First-principles data

Hf(OEt)4 adsorbed on bare Cu(111) (intact molecule, surface coverage 0.67 nm^-2) was studied in r2SCAN+rVV10, where its adsorbate net charge from Bader analysis equals -0.08 e and its change in surface work function due to the adsorbate equals -0.68 eV.
adsorbed CH3NHCH on Si-terminated CoSi2(111) was studied in rev-vdW-DF2, where its q_ads (Bader) equals -0.92 e, its adsorption-induced work function shift Δφ for a surface area of 1.12 nm² per adsorbate equals -0.94 eV and its harmonic ν_max of the adsorbate equals 3225 cm-1.
Within rev-vdW-DF2, MoO_ads on molybdenum (110) is found to have a q_ads (Bader) of -0.90 e, an adsorption-induced work function shift Δφ for a surface area of 1.12 nm² per adsorbate of -0.36 eV and a harmonic ν_max of the adsorbate of 441 cm-1.
CH4 on Ir(111) with 7.8 preadsorbed CH per nm² (surface cell area 1.03 nm²) was studied in rev-vdW-DF2, where its q_ads (Bader) equals -0.01 e, its ΔΦ (after minus before adsorption) equals 0.05 eV and its harmonic ν_max of the adsorbate equals 3048 cm-1.
SiH on Rh(111) with 7.9 preadsorbed CO per nm² (surface cell area 1.01 nm²) was studied in rev-vdW-DF2, where its q_ads (Bader) equals 1.07 e, its ΔΦ (after minus before adsorption) equals -0.57 eV and its harmonic ν_max of the adsorbate equals 2156 cm-1.
CF2_ads on ruthenium (0001) was studied in rev-vdW-DF2, where its q_ads (Bader) equals -0.53 e, its adsorption-induced work function shift Δφ for a surface area of 1.02 nm² per adsorbate equals 0.22 eV and its harmonic ν_max of the adsorbate equals 1012 cm-1.
PH3 adsorbate on the clean (0001) surface of cobalt (intact molecule, surface coverage 1.19 nm^-2) was studied in r2SCAN+rVV10 (remark: at best metastable, as a reacted form is lower in r2SCAN+rVV10), where its adsorbate net charge from Bader analysis equals -0.12 e, its change in surface work function due to the adsorbate equals -0.69 eV and its size of the Hirshfeld-partitioned spin moment on the adsorbed species equals 0.10 μ_B.
Within rev-vdW-DF2, CH3N(CH)CH3 adsorbed on W(110) is found to have a q_ads (Bader) of -0.75 e, an adsorption-induced work function shift Δφ for a surface area of 1.14 nm² per adsorbate of -0.87 eV and a harmonic ν_max of the adsorbate of 3034 cm-1.
Within rev-vdW-DF2, CH2N on the silicon-terminated (021) surface of C49-phase TiSi2 (lattice parameters a < c < b) is found to have a q_ads (Bader) of -1.41 e, an adsorption-induced work function shift Δφ for a surface area of 1.36 nm² per adsorbate of -0.26 eV and a harmonic ν_max of the adsorbate of 3010 cm-1.
Within r2SCAN+rVV10, H2S on dehydrated amorphous SiO2 with strained, exposed Si and 1.4 free OH/nm² (intact molecule, surface coverage 0.69 nm^-2) (remark: one small patch, and a learned potential made the glass; the surface is metastable, as it has a lower form) is found to have an adsorbate net charge from Bader analysis of 0.09 e and a vacuum energy level shift on adsorption of -0.65 eV.
HfNCl2 on Hf/N-terminated HfN(100) was studied in rev-vdW-DF2 (remark: the program warned about an electronic state), where its q_ads (Bader) equals -0.93 e, its adsorption-induced work function shift Δφ for a surface area of 1.03 nm² per adsorbate equals 0.69 eV and its harmonic ν_max of the adsorbate equals 763 cm-1.
the β-Si3N4(0001) surface bearing 6.0 OH and 6.0 NH per nm², with adsorbed BF3 (intact molecule, surface coverage 0.67 nm^-2) was studied in r2SCAN+rVV10 (remark: the surface is metastable, as it has a lower form; a bond of the surface opens), where its adsorbate net charge from Bader analysis equals -0.09 e and its vacuum energy level shift on adsorption equals 0.34 eV.